Simulation summary

r2SCAN+SOC predicts that La2Ba2SbAs in No. 63 has an E_f of -1.1 eV/atom.
mBEEF predicts that KIO2F2 in No. 29 (remark: doubtful: it includes the strain energy of another functional's geometry) has an E_f of -1.7 eV/atom. Measurements on it find a formation enthalpy of -876.6 kJ/mol (single crystal, 298 K).
DFT (LDA) gives a neutral selenium vacancy defect (site 9 of 9) in Sn3Ta2SSe9 in No. 1 (30-atom cell, from the pure elements) (remark: doubtful: it includes the strain energy of another functional's geometry) an E_form of 1.3 eV.
SOGGA gives a (010)-oriented AlInSr3Si2 surface in No. 44 (11.9 Å film) a near-Fermi-level density of states (DOS, window half-width ≈ 0.2 eV) of 0.468 states/eV per atom.
SevenNet-0 (machine-learned potential) predicts that Ga2Cd4AuAgO8 in No. 5 (remark: doubtful: the cell and its end members may not have kept one structure) has a mixing energy relative to AgCd2GaO4 and AuCd2GaO4 in the Aem2 structure of -5.023 meV/atom.
optB88-vdW gives Ni3N in P6322 a near-Fermi-level density of states (DOS, window half-width ≈ 0.2 eV) of 0.605 states/eV per atom.
non-SCC DFTB (tight binding) predicts that Si2C in I41/amd has a mean atomic volume of 16 Å3/atom.
DFT (LDA) predicts that the (11-20) surface of MoMnGaC in P-3m1 (7.4 Å film) has a net spin moment of 0.6 μB/atom.